First-principles data

[LAK on r²SCAN geometries] 3C-SiC (space group F-43m) doped with 1.5×10²¹ cm⁻³ Zn occupying 3.12% of the C sites, periodic dopants in charge state q = 0, undoped lattice parameters from r2SCAN, w/o SOC (remark: not checked against measurements; the valence band edge is ill-defined): computed mean energy of the lowest minority-spin Zn p level in the gap (above the valence band edge) = 1.92 eV, computed bottom of the lowest minority-spin Zn p level in the gap (above the valence band edge) = 1.67 eV, computed top of the lowest minority-spin Zn p level in the gap (above the valence band edge) = 2.24 eV, filling of the lowest minority-spin Zn p level in the gap = 50 %, share on Zn of the lowest minority-spin Zn p level in the gap = 28 %